DFT results

At the PBE level, trigonal PbHgS$_{2}$ (P3m1) (in the unit cell of PbCdS$_{2}$) shows a conduction-band effective mass of 0.19 m_0.

According to r²SCAN, a nanosheet of In$_{3}$GaSe$_{3}$S (+1.5% equibiaxial in-plane strain) has a conduction-band effective mass of 0.20 m_0.

According to WC, ZnSnPbCl6 (P312) (on the lattice of CdSnPbCl6) has a conduction-band effective mass of 0.34 m_0.

At the PBEsol level, monoclinic Ga$_{3}$AlN$_{4}$ (Cm) shows a conduction-band effective mass of 0.21 m_0.